DFT results

At the DD-RSH-CAM level, P on O's site in monoclinic HfO2 [P21/c] (on the 4e site with 3 Hf + 1 O neighbours at a mean 2.19 Å) (remark: a further charge may be stable; this method missed its lab check) shows a most positive stable charge of 5 e and a lowest stable charge state of -1 e.
According to DD-RSH-CAM, bismuth at a substitutional site in germanium-I (remark: this method missed its lab check) has a most positive stable charge of 1 e and a lowest stable charge state of 0.00 e.
According to r2SCAN with HSE06 band edges, a magnesium atom occupying an aluminum lattice site in yttrium aluminum garnet (Y3Al5O12) (site 16a, first coordination shell 6 × O, average site–O distance 1.92 Å) (remark: this method missed its lab check) has a most positive stable charge of 1 e and a lowest stable charge state of -1 e.
According to r2SCAN+rVV10 with HSE06 band edges, a hydrogen interstitial defect in monoclinic arsenic(III) selenide (remark: a lower state may be missing) has a most positive stable charge of 1 e and a lowest stable charge state of -1 e.
According to r2SCAN with HSE06 band edges, Ag on Al's site in α-Al2O3 [R-3c] has a most positive stable charge of 2 e and a lowest stable charge state of -2 e.
According to DD-RSH-CAM, Cr on Si's site in 4H-SiC [P63mc] (on the 2b site with 4 C neighbours at a mean 1.89 Å) (remark: this method missed its lab check) has a most positive stable charge of 0.00 e.
At the hybrid DFT (HSE06) level, a gallium atom occupying a tantalum lattice site in B-tantalum(V) oxide [No. 15] (remark: a further charge may be stable) shows a most positive stable charge of 0.00 e and a lowest stable charge state of -2 e.
According to r2SCAN with HSE06 band edges, an antimony atom occupying an aluminum lattice site in rhombohedral aluminum trifluoride (remark: a further charge may be stable) has a most positive stable charge of 2 e and a lowest stable charge state of -2 e.
According to DD-RSH-CAM, Sn on S's site in 2H-WS2 [P63/mmc] (remark: a charge may not be stable) has a most positive stable charge of 1 e.
According to r2SCAN with HSE06 band edges, a lanthanum atom occupying a hafnium lattice site in hafnium zirconate [No. 4] (ordered phase of the alloy) (remark: a further charge may be stable; this method missed its lab check) has a most positive stable charge of 1 e and a lowest stable charge state of -1 e.
At the hybrid DFT (HSE06) level, a germanium atom occupying a cadmium lattice site in hawleyite (cadmium(II) sulfide) (remark: a further charge may be stable) shows a most positive stable charge of 2 e and a lowest stable charge state of 0.00 e.
According to DD-RSH-CAM, an aluminum interstitial defect in tausonite (strontium titanium oxide) (remark: a further charge may be stable; a lower state may be missing; this method missed its lab check) has a most positive stable charge of 3 e and a lowest stable charge state of 0.00 e.
According to r2SCAN with HSE06 band edges, a lithium interstitial defect in GeSi3 [No. 115] (ordered phase of the alloy) (remark: a lower state may be missing; this method missed its lab check) has a most positive stable charge of 1 e and a lowest stable charge state of 0.00 e.
At the r2SCAN with HSE06 band edges level, an arsenic atom occupying a boron lattice site in boron nitride [No. 216] (remark: a further charge may be stable) shows a most positive stable charge of 2 e and a lowest stable charge state of 0.00 e.
At the r2SCAN with HSE06 band edges level, a boron atom occupying a gallium lattice site in GaAl7N8 [No. 8] (ordered phase of the alloy) (remark: a charge may not be stable) shows a most positive stable charge of 1 e and a lowest stable charge state of 0.00 e.
At the hybrid DFT (HSE06) level, a magnesium atom occupying a silicon lattice site in zincblende GeSi shows a most positive stable charge of 0.00 e and a lowest stable charge state of -2 e.